crystal  space group  case  method  result
rhombohedral Y2SeF4  R-3m  -  r2SCAN meta-GGA  elastic constant (C11) 204 GPa; elastic constant (C12) 116 GPa; elastic constant (C13) 52.0 GPa; elastic constant (C33) 207 GPa; elastic constant (C44) 46.8 GPa; elastic constant (C14) 14.2 GPa
La2C2O  C2/c  -  r2SCAN meta-GGA  reflectance (450 nm) 21 %; reflectance (550 nm) 35 %; reflectance (633 nm) 45 %; reflectance (650 nm) 46 %
monoclinic KClO3  P21/m  -  r2SCAN meta-GGA  mean Bader basin volume (K) 19.8 Å³; mean Bader basin volume (Cl) 12.3 Å³; mean Bader basin volume (O) 17.3 Å³
tetragonal W-Co-Ni compound WCoNi2  I-4m2  -  r2SCAN meta-GGA  calculated band gap 0.00 eV
orthorhombic lithium barium manganese oxide LiBaMnO3  Cmcm  -  r2SCAN+U  mean electron effective mass 1.80 m_e
monoclinic Sr(VO)2(PO4)2·4H2O  Cc  -  r2SCAN+U  field gradient Vzz (Sr) 2.35 ×10²¹ V/m²; field gradient's asymmetry (Sr) 0.38; quadrupole coupling size (Sr) 17.4 MHz; highest NQR line (Sr) 2.86 MHz
monoclinic InSb3Se6  P21/m  Mössbauer hyperfine parameters of 121Sb  r2SCAN+rVV10  mean isomer shift against InSb -5.64 mm/s
orthorhombic potassium gold bismuth antimonide K4Au2BiSb  Amm2  -  r2SCAN+rVV10  mean Bader basin volume (K) 23.9 Å³; mean Bader basin volume (Au) 37.1 Å³; mean Bader basin volume (Bi) 50.4 Å³; mean Bader basin volume (Sb) 48.3 Å³
monoclinic C4H5ErN2O7S  P21/c  -  r2SCAN+rVV10  hole mass (along b) 1.1 m_e; hole mass (along c) 2.4 m_e
orthorhombic Hf-Ag-In compound HfAgIn  Pmmn  -  r2SCAN meta-GGA  mean Bader charge (Hf) 0.83 e; mean Bader charge (Ag) -0.30 e; mean Bader charge (In) -0.52 e
trigonal rubidium dysprosium molybdenum oxide RbDyMo2O8  P-3m1  -  r2SCAN shifted to the HSE06 gap  refractive index at long wavelengths 1.78; electronic permittivity 3.17; refractive index at 589 nm 1.82; birefringence at long wavelengths 0.041; birefringence at 589 nm 0.043; Abbe number 31
orthorhombic chromium germanide CrGe2  Pnma  -  r2SCAN meta-GGA  formation energy 0.13 eV/atom
monoclinic sodium thallium silver oxide Na4Tl3AgO8  C2/m  -  r2SCAN + SOC  valence spin splitting 0.00 meV; valence spin splitting coefficient α 0.00 eV Å; conduction spin splitting 0.00 meV; conduction spin splitting coefficient α 0.00 eV Å
monoclinic sodium neptunium fluoride NaNp2F8  C2/m  -  r2SCAN meta-GGA  calculated band gap 0.00 eV
perovskite DyNiO3  Pnma  -  r2SCAN+U  states at the Fermi level per eV per atom of its element (Dy 5d) 0.013; states at the Fermi level per eV per atom of its element (Ni 3d) 0.18; states at the Fermi level per eV per atom of its element (O 2p) 0.13
La2PtGa3  Fmmm  -  r2SCAN meta-GGA  nearest neighbours (Ga–Ga) 2.49 Å; nearest neighbours (Pt–Ga) 2.55 Å; nearest neighbours (La–Pt) 3.20 Å
monoclinic C12H16N2O4S  C2  -  r2SCAN+rVV10  electron mass (along b) 1.4 m_e; electron mass (along c) 1.8 m_e; electron mass (normal to the bc plane) 13 m_e
La2LuRhO6  P21/c  -  r2SCAN meta-GGA  hole mass (at 2° from the normal to the ab plane) 2.5 m_e; hole mass (along b) 2.9 m_e; hole mass (at 2° from a) 3.7 m_e
tetragonal rubidium copper fluoride Rb3CuF7  P4/mbm  -  r2SCAN meta-GGA  volume 16.8 Å³/atom
orthorhombic Sr-Ni-Pt compound Sr2NiPt2  Immm  -  r2SCAN meta-GGA  mean Bader charge (Sr) 1.33 e; mean Bader charge (Ni) -0.25 e; mean Bader charge (Pt) -1.21 e
orthorhombic Sc-Cu-Ga compound ScCu2Ga3  Immm  -  r2SCAN meta-GGA  plasma frequency 3.98 eV; rms Fermi velocity 5.33 ×10⁵ m/s; resistivity times mean free path 18.7 ×10⁻¹⁶ Ω m²; lowest plasma frequency 3.12 eV; highest plasma frequency 4.70 eV; resistivity times mean free path along best axis 14.3 ×10⁻¹⁶ Ω m²
monoclinic Sc-Mg-Zr compound ScMgZr4  P21/m  -  r2SCAN meta-GGA  formation energy 0.08 eV/atom
ScHfPt4Ga2  P-6m2  -  r2SCAN meta-GGA  wavelength (dip in reflectance) 530 nm; reflectance (dip in reflectance) 37 %
tetragonal Fe-Co compound Fe5Co4  I4/mmm  -  r2SCAN meta-GGA  plasma frequency 6.70 eV; rms Fermi velocity 6.73 ×10⁵ m/s; resistivity times mean free path 9.34 ×10⁻¹⁶ Ω m²; lowest plasma frequency 6.67 eV; highest plasma frequency 6.75 eV; resistivity times mean free path along best axis 8.42 ×10⁻¹⁶ Ω m²